First-principles data

According to HSE06, ordered PbHf0.5Ti0.5Se3 (space group P-1, triclinic) (remark: doubtful: the cell and its end members may not have kept one structure) has a ΔH_mix relative to PbHfSe3 (P-1) and PbTiSe3 (P-1) of 3.112 meV/atom.